DFT results

When MgCd3O4 (P-43m) is calculated with HSE03 (remark: doubtful: it includes the strain energy of another functional's geometry), the energy of mixing from CdO and MgO in the F-43m structure is 4.669 meV/atom.